Computed values

KCl2 (C2/m); PBEsol; mean K-site bond distance (CN = 9) 3.429 Å